First-principles data

Q: What does ωB97M-V/C-PCM//B3LYP-D4 give for the aqueous cleavage of the Si-O bond of Si(OH)3-OTi(OH)3 (a cluster model of a silicate of Ti) by HF (3 further explicit waters, etchant at 1 mol/L, associative path) (remark: this method missed its lab check; the metal has fewer neighbors than in many solids, so may react far more easily than its film; the metal may hold too few waters; forms with a further bridge, which can be much lower, were left out)?
A: The Gibbs energy barrier at 25 °C (largest rise from the reactants or any minimum reached first) is 37.5 kJ/mol and the log10 of the Eyring rate per bond in s⁻¹ (25 °C, 1 mol/L of etchant) is 6.2.

Task: estimate the LAK on r2SCAN geometries result for a Zn atom (bonded to 4 O; 3.85 Å from the defect) at an O vacancy holding two H (charge 0; as two H on metals; the missing O was bonded to 3 In and 1 Zn; nearest metals Zn at 1.9 Å, In at 2.1 Å, In at 2.2 Å, In at 2.8 Å and In at 3.0 Å) in amorphous In-Zn-O with In:Zn = 1:1 (remark: such values missed their lab check; a learned potential made the glass; the sign means little, as η is near 1).
Answer: quadrupole coupling C_Q of ⁶⁷Zn -17.5 MHz

Q: What does RPBE give for W diffusion along the coincidence interface of Ru(0001) with bcc Ta(110) (matched at 6:5 surface cells, rotated by 19.5°, Ta strained by 0.2% and -1.8%) (remark: the same calculation in r2SCAN missed its lab check; an idealized interface; metastable, as the host can rebuild around the defect)?
A: The activation energy including any defect formation (along [2-1-10]) is 3.80 eV, the activation energy including any defect formation (along [01-10]) is 3.97 eV, the activation energy in the easiest direction minus the bulk's is -1.11 eV and the activation energy in the easiest direction minus the bulk's, plus the segregation energy is -1.20 eV.

Q: What does LAK on r2SCAN geometries give for an H atom (neighbours Zn at 1.68 Å (which has 4 O), Ga at 1.73 Å (3 O), In at 2.30 Å (5 O); nearest O at 2.40 and 2.41 Å) at an O vacancy holding one H (charge -1; as H on metal; the missing O was bonded to 1 In, 1 Ga and 1 Zn; nearest metals Ga at 1.5 Å, In at 1.9 Å, Zn at 2.4 Å, Ga at 3.4 Å and Ga at 3.6 Å) in non-crystalline In–Ga–Zn oxide with [In]:[Ga]:[Zn] = 2:1:1 (remark: such values missed their lab check, which had only other elements; a learned potential made the glass; it may ionize in a larger cell; metals trap two of the electrons, and in HSE06 such forms are almost never as stable as charge +1)?
A: The quadrupole coupling C_Q of ²H is 0.071 MHz and the field-gradient asymmetry η is 0.34.

Task: estimate the HSE06 result for a beryllium–germanium defect pair (BeC–GeC) in diamond (C) (in its lowest form at each charge).
Answer: change in formation energy at a hydrostatic volume change of -1.5% (charge -1, Fermi level at the valence band top) 580 meV, change in formation energy at a hydrostatic volume change of +1.5% (charge -1, Fermi level at the valence band top) -571 meV, change in formation energy at -2% biaxial strain in the (001) plane in the most favourable orientation (charge -1, Fermi level at the valence band top) 1196 meV, change in formation energy at +2% biaxial strain in the (001) plane in the most favourable orientation (charge -1, Fermi level at the valence band top) -1610 meV, change in formation energy at -1% strain under uniaxial stress along [110] in the most favourable orientation (charge -1, Fermi level at the valence band top) 206 meV and change in formation energy at +1% strain under uniaxial stress along [110] in the most favourable orientation (charge -1, Fermi level at the valence band top) -466 meV

Task: estimate the HSE06 result for an O vacancy with added SH near the interface of amorphous SiO2 on amorphous InGaZnO4 (1.3 Å into the amorphous InGaZnO4 from interface 1) (remark: one site in one model; a lower structure may be missing; the passivant doesn't stay bonded at the defect; includes a wider rearrangement of the stack; not checked against measurements).
Answer: binding energy (positive if bound) relative to a free SH radical (charge +2 before and after) 1.28 eV and binding energy (positive if bound) relative to a free SH radical (Fermi level at the CBM of amorphous InGaZnO4) 2.92 eV

Task: estimate the r2SCAN result for an O atom (of a hydroxyl; neighbours Ga at 1.90 Å (which has 4 O), In at 2.27 Å (6 O), In at 2.60 Å (6 O); H at 0.973 Å; 0.97 Å from the defect) at interstitial H (charge -1; as a hydroxyl; nearest metals Ga at 2.5 Å, In at 2.7 Å, In at 3.0 Å, Ga at 3.1 Å and Zn at 3.1 Å) in amorphous In-Ga-Zn oxide (In:Ga:Zn = 1:2:1) (remark: not checked against measurements; a learned potential made the glass; it may ionize in a larger cell; metals trap two of the electrons, and in HSE06 such forms are almost never as stable as charge +1; without the cell's charged background, about 0.2 eV higher per unit of positive charge; with the core hole its sign may differ).
Answer: initial-state O 1s binding-energy shift (relative to its element's mean in the defect-free film) 1.12 eV and initial-state O 1s binding-energy shift (relative to the same atom without the defect) 1.79 eV

Task: estimate the LAK on r2SCAN geometries result for an O atom (bonded to 4 In at 2.07 to 2.30 Å) (the lower in coupling of 2 such) in a-In2O3 (defect-free, quenched sample 5) (remark: such values missed their lab check; a learned potential made the glass).
Answer: quadrupole coupling C_Q of ¹⁷O -2.90 MHz